DFT results

According to r2SCAN, Y at the coincidence interface of Cu(111) with Ru(0001) (one solute atom per 0.72 nm², matched at 13:12 surface cells, rotated by 16.1°, Ru strained by -2.7% and -2.7%) (remark: not checked against measurements; an idealized interface, with no sites tried inside the Ru; the conductor would break within itself first) has a free-surface segregation energy in copper, solute on the Cu fracture surface, referenced to a bulk substitutional site (negative if bound) of -1.71 eV.